1. monoclinic MgSnAt4 (C2/m), atomically thin sheet, 2-layer stack: HSE06+D3 ionization energy 5.56 eV
2. monoclinic Sc-Mn-Cr-Co compound Sc4MnCrCo6 (C2/m): PBEsol density of states within about 0.4 eV of the Fermi level 0.705 states/eV per atom, spin polarisation near the Fermi level 48.21 %, largest spin moment on one atom 3.084 μB, energy of mixing from Sc2MnCo3 and Sc2CrCo3 in the P-3m1 structure 1.002 meV/atom